r2SCAN+rVV10 on rescaled rev-vdW-DF2 geometries gives As in place of one Si atom 0.4 Å below the Si-terminated NbSi2(10-12) surface (remark: the same calculation in rev-vdW-DF2 missed its lab check on pure metals) a substitution energy of As for Si (As referenced to gas-phase AsH3 minus 3/2 H2, Si to solid Si) of -1.58 eV and a solute segregation energy (zero at the corresponding site 4.1 Å deep, negative where this site is more stable) of -1.18 eV. BEEF-vdW on rescaled rev-vdW-DF2 geometries gives Sn in place of one Mo atom 5.0 Å below the Si-terminated tetragonal MoSi2(112) surface (remark: the same calculation in rev-vdW-DF2 missed its lab check on pure metals) a substitutional energy of Sn at the Mo site (reference states: crystalline α-Sn and Mo) of 5.08 eV. r2SCAN+rVV10 on rescaled rev-vdW-DF2 geometries predicts that the Zr_Rh defect 2.2 Å below the Rh(111) surface (remark: the same calculation in rev-vdW-DF2 missed its lab check on pure metals; the slab may have a lower magnetic state) has a Zr_Rh defect formation energy with chemical potentials from solid Zr and solid Rh of -2.86 eV and a solute segregation energy (zero at the corresponding site 4.3 Å deep, negative where this site is more stable) of -0.63 eV. BEEF-vdW on rescaled rev-vdW-DF2 geometries gives substitutional Cu on one Si site 0.5 Å below the Si-terminated (112) surface of tetragonal WSi2 (remark: the same calculation in rev-vdW-DF2 missed its lab check on pure metals) a Cu_Si defect formation energy with chemical potentials from solid Cu and solid Si of 0.24 eV and a solute segregation energy (zero at the corresponding site 4.4 Å deep, negative where this site is more stable) of -1.36 eV. BEEF-vdW on rescaled rev-vdW-DF2 geometries predicts that the I_Cu defect 1.8 Å below the Cu(100) surface (remark: the same calculation in rev-vdW-DF2 missed its lab check on pure metals; metastable, as the impurity lies over 1 eV lower away from the site) has a formation energy of substitutional I on the Cu site relative to HI(g) − 1/2 H2(g) and Cu(s) of 2.43 eV and a solute segregation energy (zero at the corresponding site 5.4 Å deep, negative where this site is more stable) of 0.15 eV. rev-vdW-DF2 predicts that Zn substituting for one Al atom at a depth of 4.2 Å in Al/Ni-terminated NiAl(110) (remark: this method missed its lab check on pure metals) has a Zn_Al defect formation energy with chemical potentials from solid Zn and solid Al of 0.77 eV. rev-vdW-DF2 gives W substituting for one Al atom at a depth of 4.2 Å in Al/Ru-terminated RuAl(110) (remark: this method missed its lab check on pure metals) a W_Al defect formation energy with chemical potentials from solid W and solid Al of 0.31 eV. rev-vdW-DF2 predicts that one phosphorus atom replacing a host atom in the outermost atomic plane of the stepped (10-15) face of ruthenium (remark: this method missed its lab check on pure metals) has a substitution energy of P for Ru (P referenced to gas-phase PH3 minus 3/2 H2, Ru to solid Ru) of -2.70 eV and a solute segregation energy (zero at the corresponding site 3.9 Å deep, negative where this site is more stable) of -2.90 eV.